Simulation summary

We ran r2SCAN+rVV10 on ZnO in the flat-layer P6_3/mmc-type hexagonal structure (planarity imposed), with Na on 8.33% and Al on 8.33% of cation sites (fully relaxed Zn₄₀Na₄Al₄O₄₈ supercell, one special quasi-random structure) and found that its mean Bader charge on Zn atoms is 1.31 e, its mean Bader charge on Na atoms is 0.85 e, its mean Bader charge on Al atoms is 2.58 e and its mean Bader charge on O atoms is -1.37 e.